First-principles data

compound  symmetry  system  method  remark  result
baddeleyite-type HfO2  -  As(O) center, charge 0, spin 1/2, on the O site with 3 Hf at a mean 2.08 Å, about C1 symmetry, nucleus: O with 3 Hf at 2.02 to 2.27 Å, 2.64 Å from the atom with the most spin  r2SCAN on HSE06 geometries  this charge is never the stable one  nuclear quadrupole coupling constant of ¹⁷O 0.62 MHz; site spin magnetisation (Voronoi-cell integration) 0.073 electrons
alpha-Al2O3  -  nearest-neighbor V(Al)–Si(Al) pair, charge 0, spin 1, about C1 symmetry, nucleus: O with 3 Al at 1.77 to 1.85 Å, 3.11 Å from the atom with the most spin  DD-PBE0 on HSE06 geometries  the sign means little, as η is near 1  nuclear quadrupole coupling constant of ¹⁷O -1.98 MHz
InGaZnO4  P2/m, #10  Zn(Ga) center, Ga and Zn ordered in rows, charge 0, spin 1/2, about Cs symmetry, nucleus: O with 1 Ga at 1.94 Å and 2 Zn at 2.07 Å, with the most spin  r2SCAN on HSE06 geometries  -  nuclear quadrupole coupling constant of ¹⁷O -7.25 MHz; site spin magnetisation (Voronoi-cell integration) 0.550 electrons
c-In2O3  -  nearest-neighbor H(i)–N(O) pair, charge +1, spin 1/2, about C1 symmetry, nucleus: O with 4 In at 2.12 to 2.23 Å, 2.89 Å from the atom with the most spin  r2SCAN on HSE06 geometries  this charge is never the stable one; the sign means little, as η is near 1  nuclear quadrupole coupling constant of ¹⁷O -2.03 MHz
quartz (SiO2)  P3_221, #154  nearest-neighbor O(i)–Ge(Si) pair, charge +2, spin 1, about C1 symmetry, nucleus: O with 1 O at 1.22 Å, part of the defect and with the most spin  r2SCAN on HSE06 geometries  -  nuclear quadrupole coupling constant of ¹⁷O -8.59 MHz; site spin magnetisation (Voronoi-cell integration) 1.137 electrons
zircon-type HfSiO4  -  nearest-neighbor H(i)–N(O) pair, charge +1, spin 1/2, about C1 symmetry, nucleus: O with 1 Si at 1.64 Å and 2 Hf at 2.14 to 2.29 Å, 2.64 Å from the atom with the most spin  r2SCAN on HSE06 geometries  this charge is never the stable one  nuclear quadrupole coupling constant of ¹⁷O 3.18 MHz; site spin magnetisation (Voronoi-cell integration) 0.027 electrons
rutile TiO2  P4_2/mnm, #136  Ga(Ti) center, charge +1, spin 1, about Cs symmetry, nucleus: O with 2 Ti at 1.89 to 1.99 Å and 1 Ga at 1.97 Å, 2.77 Å from the atom with the most spin, mean of 2 alike  r2SCAN on HSE06 geometries  -  nuclear quadrupole coupling constant of ¹⁷O -2.72 MHz; site spin magnetisation (Voronoi-cell integration) 0.039 electrons
monoclinic ZrO2  P21/c  interstitial C, charge -1, spin 1/2, about C1 symmetry, nucleus: O with 4 Zr at 2.13 to 2.34 Å, 2.62 Å from the atom with the most spin  r2SCAN on HSE06 geometries  this charge is never the stable one  nuclear quadrupole coupling constant of ¹⁷O -0.65 MHz; site spin magnetisation (Voronoi-cell integration) 0.021 electrons